rutile germania, Mo on the Ge site (Mo$_\text{Ge}$), charge 0, spin 1, about D2h symmetry, nucleus: Ge with 6 O at 1.86 to 1.92 Å, 2.92 Å from the atom with the most spin, mean of 2 alike by r2SCAN on HSE06 geometries -> ⁷³Ge quadrupolar coupling constant -20.7 MHz, spin-up minus spin-down electron count in the atom's Voronoi cell 0.015 electrons